Simulation summary

Crystal  Symmetry  Method  Remark  Formation energy [eV atom⁻¹]
Fe4Ir2GaSi  P-4m2  vdW-DF-cx  doubtful: it includes the strain energy of another functional's geometry  -0.3
Ti$_4$Ru$_5$Al intermetallic  P4/mmm  DFT-r2SCAN  -  -0.9
InGa5AsSb5  P3m1  AM05  -  -0.1
InGa3PBi3  Pmm2  LAK  doubtful: it includes the strain energy of another functional's geometry  -0.1
Ce$_2$PdPt$_5$Al$_4$ intermetallic  Cmmm  DFT-PBEsol  -  -1.0
AuBi intermetallic  P6$_3$/mmc  r2SCAN-L  -  0.0
V$_3$Mo$_2$ intermetallic  R-3m  DFT-PBEsol  -  -0.1
Ir$_3$PtAl$_4$ intermetallic  R-3m  rev-vdW-DF2  doubtful: it includes the strain energy of another functional's geometry  -0.9